Calculated properties

When Sr<sub>5</sub>N<sub>2</sub>SeS (#8) is calculated with DFT-LDA, the heat of formation is -1.58 eV atom⁻¹.
When the neutral Ta vacancy in Li<sub>2</sub>TaO<sub>3</sub> (#12) (36-atom host supercell, chemical potentials taken from the elemental phases) is calculated with DFT-LDA (remark: doubtful: it includes the strain energy of another functional's geometry), the defect formation enthalpy ΔH<sub>f</sub> is -0.20 eV.
We ran r2SCAN meta-GGA on the neutral Sc vacancy (site 3 of 3) in Y<sub>4</sub>Sc<sub>3</sub>InN<sub>8</sub> (#160) (48-atom supercell) (remark: doubtful: the moment doesn't fit the electron count, so bands are partly filled on this k-mesh) and found that its net spin magnetisation per cell is 2.625 μ_B and its maximum atom-resolved spin moment is 0.342 μ_B.
We ran DFT (PBEsol) on the (001) face of beta-SbO<sub>2</sub> (#15) (3.9 Å slab) (remark: doubtful) and found that its WF is 6.09 eV.
When the (11-20) surface of IrCo2Pt (R-3m) (6.6 Å film) is calculated with r2SCAN meta-GGA, the density of states N(E) averaged over approximately E<sub>F</sub> ± 0.2 eV is 0.735 states/eV per atom, the electron spin polarization in an energy window around E<sub>F</sub> is -43.48 % and the maximum atom-resolved spin moment is 2.218 μ_B.
We ran r²SCAN+D3(BJ)-ATM on ScTiAl6 (P4/mmm) and found that its density of states N(E) averaged over approximately E<sub>F</sub> ± 0.4 eV is 0.403 states/eV per atom.
We ran r2SCAN meta-GGA on the (110) face of AuCu<sub>2</sub> (#139) (8.6 Å slab) and found that its average nearest-neighbor distance is 2.523 Å, its separation of the film's two opposite outermost atomic planes is 6.574 Å and its shortest interatomic contact is 2.461 Å.
When Co4Cu (R-3m) is calculated with MS-B86bl, the net magnetization is 1.39 μ_B/atom.
When the (11-20) surface of FrK2H3 (P-3m1) (8.3 Å film) is calculated with HSE06 hybrid DFT, the valence band maximum below the vacuum level is 3.85 eV.
We ran GAM on K<sub>2</sub>FeGeTe<sub>4</sub> (#121) and found that its maximum atom-resolved spin moment is 3.345 μ_B.
When a Mg-for-Hf substitution in monoclinic HfO<sub>2</sub> (#14) (Mg doping level: 25%) is calculated with mBJ, the net spin magnetisation per cell is 2 μ_B and the maximum atom-resolved spin moment is 0.757 μ_B.
We ran r²SCAN+D3(BJ) on an isolated sheet of Mo<sub>3</sub>Re<sub>2</sub>S<sub>7</sub>Te<sub>3</sub> (#8) (1 layer thick) (remark: doubtful) and found that its conduction band minimum below the vacuum level is 4.91 eV.
We ran r²SCAN+SOC on Sn substituting for Ga in Nb10Ga6C (P-31m) (1 in 12) and found that its density of states N(E) averaged over approximately E<sub>F</sub> ± 0.4 eV is 0.486 states/eV per atom.
We ran HSEsol on a neutral S-on-Hf antisite in Hf2Zr2NbS10 (P-3m1) (45-atom cell) and found that its density of states N(E) averaged over approximately E<sub>F</sub> ± 0.4 eV is 0.150 states/eV per atom.
We ran r2SCAN meta-GGA on a (110) film of Ti6C5 (about 9 Å thick, with Nb for the outermost Ti) (remark: doubtful) and found that its WF is 3.04 eV.
When As substituting for S (site 1 of 6) in TaMoS3Te (Pm) (1 in 12) is calculated with r²SCAN+D3(BJ), the unit-cell edge length a is 5.816 Å, the cell parameter along the b axis is 3.314 Å, the lattice constant c is 13.02 Å, the average distance from the dopant site to its 3 nearest neighbors is 2.519 Å and the relative change in mean atomic volume is 0.654 %.